crystal  space group  system  theory  result
FeHfLiO6Zr  #146  -  DFT-PBEsol  V/N 11.3 Å^3/atom
FeGa5U  #123  -  PBEsol+SOC  average DOS within approximately ±0.4 eV of the Fermi level 0.951 states/eV per atom; maximum local spin moment 1.181 μB; maximum absolute site-resolved orbital moment m_orb 1.325 μB
CaLa2O6Zr  #148  -  DD-r²SCANH  calculated direct gap Eg,dir 6.812 eV; median energy of optical transitions 10.91 eV
C36H30N4  #2  pressurized to 2 GPa  non-SCC DFTB+LJ (tight binding)  calculated direct gap Eg,dir 1.399 eV
Bi2O6Pb  #162  -  LAK  V/N 16.4 Å^3/atom
Mo3Ru  #11  -  DFT-PBEsol  V/N 15.0 Å^3/atom
T′-phase lanthanum cuprate  -  [100]–[001] shear strain: +3.6%  SCAN  average DOS within approximately ±0.2 eV of the Fermi level 0.107 states/eV per atom
Ge3S5Te  P3m1  on the lattice of Hf3S5Te  hybrid DFT (HSE06)  average DOS within approximately ±0.2 eV of the Fermi level 0.164 states/eV per atom